GeSi₄C₄Sn in I4̄, No. 82, uniaxially strained by +1.5% along [001] by DFT (r2SCAN) -> mean transverse normal strain -0.389 %
RbMgH₂F in P4/mmm, No. 123, uniaxially strained by +0.75% along [110] by DFT (r2SCAN) -> mean transverse normal strain -0.089 %
B₅N₂P₂As in I4̄m2, No. 119, uniaxially strained by -2% along [001] by hybrid DFT (HSE06) -> mean transverse normal strain 0.439 %
AlB₂P₃ in P3m1, No. 156, uniaxially strained by -0.75% along [0001] by hybrid DFT (HSE06) -> mean transverse normal strain 0.127 %